Simulation summary

DFT-PBEsol gives Pd2Au2Zn [I4/mmm, #139] a (ρλ)_ab of 10.76 10⁻¹⁶ Ω m², a ρ0λ along c of 11.10 10⁻¹⁶ Ω m², an isotropic Poisson ratio (VRH) of 0.376, a polycrystalline longitudinal elastic wave velocity vl of 4.043 km s⁻¹, a transverse sound velocity vt of the polycrystalline aggregate of 1.800 km s⁻¹ and a Debye temperature from elastic constants of 244.3 K. DFT-PBEsol predicts that BaNa2Y [P4/mmm, #123] (on the lattice of BaCa2Y) has a (ρλ)_ab of 15.09 10⁻¹⁶ Ω m² and a ρ0λ along c of 18.60 10⁻¹⁶ Ω m².